Calculated properties

| compound | symmetry | system | functional | remark | result | experiment |
|---|---|---|---|---|---|---|
| YLF (LiYF4) | I41/a, tetragonal | neutral Y vacancy defect, supercell size: 24 atoms, reference: pure elements | r²SCAN | doubtful: the cell, or its vacuum, may be too small for this result | ΔEf 20.80 eV | - |
| Rh6NiAl5 | Cmmm, orthorhombic | (010) facet, 6.3 Å thick layer | PBEsol | - | workfunction 4.91 eV | - |
| Tl4Br3At | Cmmm | Hg substituting for Tl (next to 2 At and 4 Br), 1 in 16 | SCAN+rVV10 | - | net spin magnetisation per cell 1.002 μB; maximum spin magnetic moment on a single atom 0.302 μB | - |
| Bi2Sb2S3Se3 | - | Sn substituting for Sb (6-fold site) in a sheet, 1 in 12 | PBEsol | - | net spin magnetisation per cell 1 μB; maximum spin magnetic moment on a single atom 0.180 μB | - |
| Al10As8BiP | P-4, tetragonal | - | PBEsol0 | doubtful: it includes the strain energy of another functional's geometry | enthalpy of mixing ΔH_mix from the I-4 end members Al5As4Bi and Al5As4P 7.781 meV/atom | - |
| orthorhombic silver indium selenide | - | - | HSE06 | - | calculated smallest valence-to-conduction band gap at the same k-point 1.072 eV | AgInSe2 (chalcopyrite, I-42d): band gap 1.24 eV (300 K) |
| SrGaTaO5 | C2/c, monoclinic | (010) facet, 9.2 Å thick layer | HSE06 | - | ionization energy 6.52 eV | - |
| Zr2Co3Al | P63/mmc, hexagonal | (10-10) facet, 8.7 Å thick layer | PBEsol | - | surface formation energy 2.55 J/m2 | - |
| CaZnAl | - | film with its surfaces parallel to the (100) planes, roughly 9 angstroms thick, using the ordered phase's crystallographic axes, outermost aluminum atoms replaced by gallium | PBEsol | - | calculated energy band gap 0.00 eV | - |
| Ti2NiAl3 | - | film with its surfaces parallel to the (10-10) planes, thickness t ≈ 9 Å (ordered-cell indices) | PBEsol | - | cell parameter a 5.100 Å; length of lattice vector b 7.761 Å; mean nearest-neighbour distance 2.565 Å; thickness between the outermost atoms 7.603 Å | - |
| theta-Al2O3 | C2/m | P substituting for O (site 1 of 3), 1 in 36 | DD-RSH-CAM | - | calculated gap between the highest occupied and lowest unoccupied levels 3.328 eV; net spin magnetisation per cell 1 μB; maximum spin magnetic moment on a single atom 0.400 μB | - |
| SrAgO2 | P4/mmm | Au substituting for Ag, 1 in 8 | PBEsol | - | average DOS within approximately ±0.4 eV of the Fermi level 0.138 states/eV per atom | - |
| Ga3Al3PAs5 | Pmm2, orthorhombic | neutral Ga vacancy defect (next to 3 As and 1 P), 24-atom simulation cell | PBEsol | - | average outward movement of the atoms coordinating the defect site -0.226 Å; maximum host-atom displacement 0.350 Å | - |
| BaIrRhB2 | I-4m2, tetragonal | - | HSE06 | - | average DOS within approximately ±0.4 eV of the Fermi level 0.164 states/eV per atom | - |
| Sc4C3 | I-43d, cubic | Sc-site La, substitution level 1/16 | PBEsol | - | ΔE_sub 2.24 eV | - |
| kesterite copper zinc germanium sulfide | - | Cu-site Na (site 1 of 2), substitution level 1/10 | PBEsol | - | ΔE_sub -0.70 eV | - |
| MgLaPd4In2 | R-3m, rhombohedral | (11-20) facet, 4.5 Å thick layer | LDA | - | calculated energy band gap 0.00 eV | - |
| corundum-type titanium(III) oxide | - | O-site F, dopant: F, 16.7% | HSE06 | - | average DOS within approximately ±0.4 eV of the Fermi level 0.206 states/eV per atom | - |
| MnFe8 | I4/mmm, tetragonal | (110) facet, 11.8 Å thick layer | PBEsol | - | mean nearest-neighbour distance 2.390 Å; vertical distance between the film's topmost and bottommost nuclei 9.820 Å; smallest interatomic separation 2.348 Å | - |
| Mg3Y3PtPd2 | P31m | - | MS1 | - | average DOS within approximately ±0.4 eV of the Fermi level 0.693 states/eV per atom | - |
| TlHgInCl6 | P312, trigonal | neutral H interstitial, 27-atom simulation cell | r²SCAN | - | net spin magnetisation per cell 1 μB; maximum spin magnetic moment on a single atom 0.420 μB | - |
| SiBi4Se7 | P-3m1, trigonal | Bi-site Ge (site 1 of 2), substitution level 1/12 | r2SCAN+rVV10 | - | ΔE_sub 0.57 eV | - |
| Ga8N7P | Cm, monoclinic | neutral N vacancy defect (site 2 of 5), 32-atom simulation cell | HSE06 | - | calculated width of the largest electronic gap close to EF 0.912 eV; calculated gap between the highest occupied and lowest unoccupied levels 0.000 eV | - |
| Pt | - | (10-10) film, about 10 Å thick | mBEEF | - | workfunction 5.72 eV | - |